Calculated properties

pristine ruthenium (0001) substrate, surface Ru atom (bonded to 9 Ru, and to Si of the adsorbate; level with the adsorbate-free surface's top heavy atom; one of 3 alike) beside reacted SiBr4 (split into BrSi (on Ru) and 3 × Br (on Ru)), surface coverage 0.99 nm⁻² | PBEsol ΔSCF on r2SCAN+rVV10 geometries (remark: its lab check passed, but had no case like this; other products may be lower) | Ru 3d5/2 core-level binding energy relative to E_F (calibrated against one experimental peak): 279.61 eV | XPS chemical shift of Ru 3d5/2 from the substrate component: -0.38 eV
Ti₃AlC/a-HfO₂/Ti₃AlC metal–insulator–metal (MIM) stack with (001) electrode faces, the stack's interface 1 | HSE06 (remark: one small model of the interface; run without spin; this method failed its lab check on electron barriers) | hole Schottky barrier height at the metal/oxide interface: 4.36 eV
gaseous Co(CO)(NO)(N2), name: carbonyl(dinitrogen)(nitrosyl)cobalt | PBE0-D3(BJ)//ωB97X-D3(BJ) (remark: not a one-electron transition, so may not be a spectrum's first strong band) | vertical ionization energy: 7.62 eV
gaseous Rh(Me-amd)(C2H4), name: (N,N'-dimethylacetamidinato)(ethylene)rhodium | binary-encounter-Bethe (BEB) theory on Hartree-Fock orbitals with an ωB97M-V threshold (remark: not checked against measurements; Hartree-Fock's electronic state may differ from DFT's) | maximum total electron ionization cross section σ_max: 25.8 Å² | electron energy at the ionization cross section maximum: 76 eV
monoclinic As2Se3 (space group P21/c), P on As's site, on the 4e site with 3 Se neighbours at a mean 2.42 Å, with the pure elements as reservoirs | rev-vdW-DF2 with HSE06 band edges (remark: not checked against measurements) | E_form (E_F at midgap): 0.21 eV | most stable charge state with the Fermi level at midgap: 0.00 e
Si₂N₂O (space group Cmc2₁, No. 36), vacancy–H defect pair (V_O–Hᵢ), charge -2, spin 1/2, about C1 symmetry, nucleus: Si with 3 N at 1.79 to 1.83 Å and 1 Si at 2.29 Å, 2.29 Å from the atom with the most spin | HSE06 (remark: the isotropic part lacks core polarization) | weakest principal silicon-29 hyperfine coupling: -96.2 MHz | intermediate-magnitude principal value of the ²⁹Si hyperfine tensor: -105 MHz | ²⁹Si principal hyperfine coupling constant of largest magnitude: -159 MHz
RuAl (space group Pm-3m, No. 221), Co dopant on a Ru site (CoRu), element-rich limits at μ_i = μ_i(pure element) or where a vacancy formation energy reaches zero, other compounds neglected | PBEsol on r2SCAN geometries (remark: not checked against measurements) | dissolution energy of Co from bulk Co (Ru-rich): 0.09 eV | dissolution energy of Co from bulk Co (Al-rich): -1.16 eV
an interstitial O2 molecule in amorphous Ga-Zn oxide (Ga:Zn = 1:2), at a site beside a void where it rests at charge 0 as a triplet O2 molecule, with O bonded to no metal, and O bonded to Zn at 2.48 Å, Fermi level at the conduction band minimum, against O2 gas | r2SCAN (remark: a learned potential made the glass; not checked against measurements, and a related check on crystals missed; without dispersion; one site in one model) | E^f (q = -1): -0.49 eV
amorphous InGaZnO_x (In/Ga/Zn molar ratio 3/1/2), O atom (bonded to 3 In and 1 Ga; 2.97 Å from the defect) at an O vacancy holding one H (charge -1; as H on metal; the missing O was bonded to 3 In; nearest metals In at 1.5 Å, In at 2.2 Å, Ga at 2.5 Å, In at 2.7 Å and In at 3.5 Å) | HSE06 on r2SCAN geometries (remark: such values missed their lab check; a learned potential made the glass; it may ionize in a larger cell; metals trap two of the electrons, and in HSE06 such forms are almost never as stable as charge +1; includes a lasting rearrangement of the glass) | C_Q (e²qQ/h) of ¹⁷O: 2.89 MHz
isolated neutral S–Cs atom pair, lowest electronic state found, classical scattering, repulsive part of the potential, Cs projectile on a stationary S target, lab-frame energy | scalar-relativistic r2SCAN (remark: not checked against measurements) | −(1/N)(dE/dx)_n at E = 515 eV: 774 eV Å² | −(1/N)(dE/dx)_n at E = 1544 eV: 1370 eV Å² | −(1/N)(dE/dx)_n at E = 5146 eV: 2220 eV Å² | −(1/N)(dE/dx)_n at E = 15437 eV: 3170 eV Å²
the gas-phase dissociative ionization e⁻ + Hf(NMe2)2(OH)2 → Hf(NMe2)(OH)2 + NMe2⁺ + 2 e⁻ | ωB97M-V//ωB97X-D3(BJ) (remark: not checked against measurements; a ground state's spin is unsure; the ion is taken intact, though it has a lower isomer) | thermochemical threshold at 0 K: 12.80 eV
zinc blende Ga₀.₇₅Sc₀.₂₅N doped with 4.17% La on the cation sites, fully relaxed, single Ga₃₄Sc₁₂La₂N₄₈ SQS | LDA (remark: not checked against measurements) | a-axis lattice parameter: 4.585 Å
elementary step HI* → H* + I* on O/Mo(110) (O precoverage 10.7 nm⁻²), surface cell area 1.12 nm² | optB88-vdW//rev-vdW-DF2 (remark: the same calculation in rev-vdW-DF2 missed its lab check on clean surfaces' barriers; the layer has a lower arrangement that the search missed; any barrier to entering the layer is left out; the saddle is mainly another motion than the bond's breaking) | E_a,app (from the gas-phase reactant): -0.55 eV
Ta₃N₅ (space group Cmcm, No. 63), Al dopant on a Ta site (AlTa), occupying 8f with 6 N neighbours at an average 2.09 Å | DD-RSH-CAM | highest stable charge state: 2 e | lowest stable charge state: -2 e
sapphire (Al₂O₃), Au dopant on an Al site (AuAl), charge state -2, off-center Au, free-carrier scattering neglected, defect concentration 1×10²⁰ cm⁻³ | PBEsol (partly with r2SCAN force constants) + T-matrix and Boltzmann transport (remark: the same calculation in r2SCAN missed its lab check on dopants that give free carriers; the defect's scattering is probably a little low) | mean phonon scattering rate at 2 THz due solely to defect-induced IFC changes: 1.8 ns⁻¹ | mean phonon scattering rate at 3 THz due solely to defect-induced IFC changes: 9.6 ns⁻¹ | mean phonon scattering rate at 4 THz due solely to defect-induced IFC changes: 44 ns⁻¹ | mean phonon scattering rate at 6 THz due solely to defect-induced IFC changes: 250 ns⁻¹ | mean phonon scattering rate at 8 THz due solely to defect-induced IFC changes: 200 ns⁻¹ | mean phonon scattering rate at 12 THz due solely to defect-induced IFC changes: 230 ns⁻¹
CdS (space group F-43m), twin lamella three spacings thick on (111), both faces together | PBEsol on r2SCAN geometries (remark: not checked against measurements) | planar fault energy: -7.0 mJ/m²
4H-SiC, B–H defect pair (B_Si–Hᵢ), 4H polytype, charge -1, spin 1/2, on the hexagonal site of Si, about C3v symmetry, nucleus: Si with 4 C at 1.87 to 1.91 Å, 2.55 Å from the atom with the most spin, mean of 3 alike | DD-PBE0 on HSE06 geometries | Voronoi spin population of the atom: 0.049 electrons
rutile TiO₂ with 3 Ga substituting for Ti and 1 Ga interstitial per 12 formula units, lowest-energy configuration in the search, zero-stress geometry, symmetry P1, a ≤ b along the parent rutile axes | PBEsol (remark: the same calculation in r2SCAN+rVV10 missed its lab check; the rutile cell can't hold a distortion that may lower it; undoped rutile TiO2 comes out much too soft) | wavenumber of the soft transverse optical phonon polarised along a: 116 1/cm | frequency of the b-polarised soft phonon: 75 1/cm | soft-mode frequency along the c axis: 71 1/cm | soft-mode share of the a-axis lattice permittivity: 0.15 | soft-mode share of the b-axis lattice permittivity: 0.11 | relative contribution of the soft mode to the lattice dielectric constant along c: 0.19
Si-Si bond cleavage in Si(SiH₃)F₂-SiH₃ (a cluster model of silicon) by HF in aqueous solution, no further explicit waters, etchant at 1 mol/L, direct path with no adduct | r2SCAN-D4/SMD//B3LYP-D4 (remark: this method missed its lab check) | G(reactant complex) − G(separated reactants) at 25 °C: 20.0 kJ mol⁻¹ | Gibbs energy of the transition state relative to the separated reactants (Si-F forms, Si-Si breaks and H transfer, 25 °C): 144.2 kJ/mol | free energy of the product complex with respect to the isolated reactants at 25 °C: -127.9 kJ mol⁻¹
Rh/Rh(111), single adatom at a B-type step with alternating Rh and Ni edge atoms | transition-state theory on PBEsol (remark: the same calculation in r2SCAN+rVV10 missed its lab check on barriers; functionals disagree on its spin; the added element's arrangement is assumed) | single-path rate of adatom descent at the step via the hopping mechanism at 25 °C: 27 s⁻¹ | single-path rate of adatom descent at the step via the hopping mechanism at 100 °C: 4000 s⁻¹ | single-path rate of adatom descent at the step via the hopping mechanism at 250 °C: 1.2e+06 s⁻¹ | single-path rate of adatom descent at the step via the hopping mechanism at 400 °C: 2.9e+07 s⁻¹
amorphous phase of InGaZnO₄ (270 K/ps quench), O atom (bonded to 2 In, 1 Ga and 1 Zn at 2.00 to 2.16 Å), undefected host, quenched structure no. 8 | r2SCAN with semicore states (remark: such values missed their lab check; a learned potential made the glass) | C_Q (e²qQ/h) of ¹⁷O: 2.42 MHz
HfZrO₄ (space group Pc, No. 7), La dopant on a Hf site (LaHf), polar orthorhombic phase, Hf and Zr in alternate (001) planes, charge 0, spin 1/2, about C1 symmetry, nucleus: O with 1 Hf at 2.02 Å, 1 Zr at 2.15 Å, 1 O at 2.28 Å and 1 La at 2.51 Å, 2.28 Å from the atom with the most spin | r2SCAN on HSE06 geometries (remark: a lower, rearranged state exists; the defect's images may have set the spin's place; in a test radical the isotropic part was over 25% off the all-electron value) | ¹⁷O Fermi contact term: -63.0 MHz | electron–nuclear dipolar coupling constant T for ¹⁷O (A∥ = A_iso + 2T): -61.1 MHz
surface-bound Mo(C₆H₆)₂(NH₃) on (001)-oriented, Mo/N-terminated beta-phase Mo₂N | rev-vdW-DF2 | net Bader charge of the adsorbate: -1.24 e | work function change upon adsorption at one adsorbate per 1.62 nm²: -0.96 eV | wavenumber of the stiffest harmonic adsorbate mode: 3426 1/cm
intermediate for Zr-O bond breaking in aqueous HCl etching of ZrO₂ (cluster model Zr(OH)₂F-OZr(OH)₃), 3 further explicit waters, etchant at 1 mol/L, its parts already together, a path on which the metal first binds the new group; at this point: with the bond whole and a new group other than water on the metal | B3LYP-D4/C-PCM | length of the Zr–O bond to the leaving group: 2.189 Å | internuclear separation R(Zr–Cl) of the new bond: 2.583 Å | angle of the new bond relative to the bond to the leaving group: 83 degrees